Computed values

amorphous HfO2 with 6.7 F per nm², tricarbonyl(2,3-dimethylbutadiene)ruthenium adsorbed, 1.19 nm² cell, gas at 10 Pa
functional: transition-state theory on rev-vdW-DF2//r²SCAN+rVV10
remark: not checked against measurements; one patch of a glass that a learned potential made; the slab has a lower form
lg θ<sub>eq</sub> for molecular adsorption at 250 °C, with no reactions considered: -7.1

clean (100)-oriented TiN surface, ZrCl4 adsorbed on a full inhibitor layer of aniline (bound by aniline → C6H6N* + ½ H2; 4.5 per nm²), 1.78 nm² cell, gas at 10 Pa
functional: transition-state theory on rev-vdW-DF2//r²SCAN+rVV10
remark: not checked against measurements; with estimated vibrations
lg θ<sub>eq</sub> for molecular adsorption at 250 °C, with no reactions considered: -12.0

clean (110) surface of tungsten, MoF6 adsorbed on a full inhibitor layer of ethanol (bound by EtOH → C2H5O* + ½ H2; 6.7 per nm²), less one molecule per cell,, 1.48 nm² cell, gas at 10 Pa
functional: transition-state theory on r²SCAN+rVV10
remark: not checked against measurements; each molecule is taken to wait as the bound ion; the adsorbed precursor is ionized, so this holds only at about one per cell; the reference layer relaxed to a lower form; with estimated vibrations
lg θ<sub>eq</sub> for molecular adsorption at 400 °C, with no reactions considered: 0.0